DFT results

According to GGA-PBE, VNbCN [R3m, rhombohedral] (lattice parameters set to TaNbCN values) has a mean density of states in a window of roughly ±0.2 eV centred on E_F of 0.482 states/eV per atom and a mean Fermi speed of 4.044 10⁵ m/s.
At the GGA-PBE level, MoWO5 (molybdenum tungsten oxide) [I4mm, tetragonal] (lattice parameters set to HfWO5 values) shows a mean density of states in a window of roughly ±0.2 eV centred on E_F of 0.463 states/eV per atom.
According to r²SCAN, GeSiCSn [P3m1, trigonal] has a mean density of states in a window of roughly ±0.2 eV centred on E_F of 0.193 states/eV per atom.
According to GGA-PBE, γ-titanium aluminide [P4/mmm, tetragonal] has a mean density of states in a window of roughly ±0.2 eV centred on E_F of 0.897 states/eV per atom and a mean Fermi speed of 3.724 10⁵ m/s.